crystal; symmetry; case; theory; average nearest-neighbor distance [Å]; extent of the slab's atomic coordinates along the surface normal [Å]; separation of the closest pair of atoms [Å]
orthorhombic Co2Pt6Ni; Fmmm, no. 69; (010) surface plane, 11.2-Å-thick slab; r²SCAN; 2.596; 9.230; 2.580